Calculated properties

Q: What does r2SCAN meta-GGA give for NbSb3O10 (Cm, No. 8) (remark: doubtful: it includes the strain energy of another functional's geometry)?
A: The E_mix (ref. Sb2O5 and Nb2O5, both Cmcm) is 7.476 meV/atom.